First-principles data

[hybrid DFT (HSE06)] Al₄As₃Sb in I4̄2m, #121, Se-for-Sb substitution, 1 in 4: substitutional energy = -0.05 eV
[PET-OMat-S (machine-learned potential)] Pt₉CrSc₂ in P4/mmm, #123, Mn-for-Sc substitution, 1 in 4: substitutional energy = 2.81 eV
[hybrid DFT (HSE06)] AlCoHf in P31m, #157, Ru-for-Co substitution (9-fold site), 1 in 9 (remark: doubtful: it includes the strain energy of another functional's geometry): substitutional energy = -0.94 eV
[OFR2] nickel monosilicide (NiSi) in Pmmn, #59, Au-for-Si substitution, 1 in 16 (remark: doubtful: it includes the strain energy of another functional's geometry): substitutional energy = 1.20 eV
[hybrid DFT (HSE06)] GST124 (GeSb₂Te₄) in R3m, #160, Cu-for-Ge substitution, 1 in 4 (remark: doubtful: it includes the strain energy of another functional's geometry): substitutional energy = 0.27 eV
[hybrid DFT (HSE06)] VNbLi₂Se₄ in P6̄m2, #187, Na-for-Li substitution, 1 in 8: substitutional energy = 0.55 eV
[SevenNet-l3i5 (machine-learned potential)] Zr3Mo3N4 in R32, V substituting for Zr, 1 in 12: substitutional energy = 0.68 eV
[SevenNet-0 (machine-learned potential)] CoFe₃Nb₂ in R3̄m, #166, Pd-for-Co substitution, 1 in 4: substitutional energy = 0.19 eV
[r²SCAN+rVV10] Sc4GaN5 in I4/mmm, In substituting for Sc (site 2 of 2), 1 in 20 (remark: doubtful: it includes the strain energy of another functional's geometry): substitutional energy = 4.78 eV
[DFT-PBEsol] CuRh₂Ge in Fm3̄m, #225, Ir-for-Rh substitution, 1 in 16: substitutional energy = 0.61 eV
[TM] CdCs₃Br₅ in I4/mcm, #140, Ga-for-Cd substitution, 1 in 4 (remark: doubtful: it includes the strain energy of another functional's geometry): substitutional energy = 1.18 eV
[vdW-DF2] CuSn₃O₄, P-for-O substitution (next to 4 Sn) in a sheet, 1 in 16 (remark: doubtful: it includes the strain energy of another functional's geometry): substitutional energy = 5.34 eV
[OFR2] niobium diselenide (NbSe₂) in P6₃/mmc, #194, Sn-for-Nb substitution (site 2 of 2), 1 in 12 (remark: doubtful: it includes the strain energy of another functional's geometry): substitutional energy = 3.46 eV
[SCAN+rVV10] A-site-ordered perovskite V₄Pd₃CaO₁₂, Ta-for-vanadium substitution, 1 in 8 (remark: doubtful: it includes the strain energy of another functional's geometry): substitutional energy = -1.56 eV
[optB88-vdW] Ti2Ni-type RhHf₂, Sc-for-Hf substitution (6-fold site), 1 in 16 (remark: doubtful: it includes the strain energy of another functional's geometry): substitutional energy = -0.15 eV
[PET-OMat-S (machine-learned potential)] Cu₃Mg₂P in P6₃/mmc, #194, Au-for-Mg substitution, 1 in 12: substitutional energy = 0.08 eV
[SG4] Sr2Zn2As3 in C2/m, Ga substituting for Zn (site 1 of 2), 1 in 12 (remark: doubtful: it includes the strain energy of another functional's geometry): substitutional energy = 0.34 eV
[r²SCAN+D3(BJ)] niobium(V) oxide (Nb₂O₅) in P1̄, #2, Ga-for-Nb substitution, 1 in 8 (remark: doubtful: it includes the strain energy of another functional's geometry): substitutional energy = 7.36 eV
[hybrid DFT (HSE06)] Sc3ZnO in P63/m, F substituting for O, 1 in 6 (remark: doubtful): substitutional energy = 1.69 eV
[rVV10] Mo₂S₃Te in Pmm2, #25, In-for-Mo substitution (site 4 of 4), 1 in 8: substitutional energy = 4.21 eV
[PET-MAD-S 1.6+D3(BJ) (machine-learned potential)] InSc₄YN₆ in P3m1, #156, Zr-for-Sc substitution (site 3 of 4), 1 in 12: substitutional energy = -0.06 eV
[MACE-MPA-0 (machine-learned potential)] Sn₅Ge₇ in P4̄m2, #115, P-for-Ge substitution (site 4 of 4), 1 in 14: substitutional energy = -0.03 eV
[r²SCAN+SOC] La₃Te₂S in P3̄m1, #164, Br-for-Te substitution, 1 in 8 (remark: doubtful: it includes the strain energy of another functional's geometry): substitutional energy = 0.46 eV
[r²SCAN+rVV10] AgRuSc₂C in P4/mmm, #123, Fe-for-Ru substitution, 1 in 6 (remark: doubtful): substitutional energy = 0.55 eV
[hybrid DFT (HSE06)] InPtV₆ in Pm3̄, #200, Pd-for-Pt substitution, 1 in 4: substitutional energy = 1.54 eV
[hybrid DFT (HSE06)] Ti₃Zr₃Ge₂P in P6̄2m, #189, Mo-for-Ti substitution, 1 in 9 (remark: doubtful: it includes the strain energy of another functional's geometry): substitutional energy = 1.04 eV
[rVV10] In₄TeSe₂S in Pm, #6, Sn-for-In substitution (site 4 of 8), 1 in 16: substitutional energy = 0.93 eV
[BEEF-vdW] Zn₃Ta in P4/mmm, #123, Mn-for-Ta substitution, 1 in 8 (remark: doubtful: it includes the strain energy of another functional's geometry): substitutional energy = 0.20 eV
[MACE-MPA-0 (machine-learned potential)] RuV₁₁ in C2/m, #12, Ta-for-vanadium substitution (site 3 of 5), 1 in 22: substitutional energy = 0.32 eV
[rev-vdW-DF2] B5N2P2As in I-4m2, Al substituting for B (next to 2 N), 1 in 25 (remark: doubtful: it includes the strain energy of another functional's geometry): substitutional energy = -0.17 eV
[DFT-PBEsol] β-W-type InNb₃, Ga-for-Nb substitution, 1 in 24 (remark: doubtful): substitutional energy = -0.41 eV
[r²SCAN+SOC] AuRhNb₆ in Pm3̄, #200, vanadium-for-Nb substitution, 1 in 24 (remark: doubtful: it includes the strain energy of another functional's geometry): substitutional energy = 0.23 eV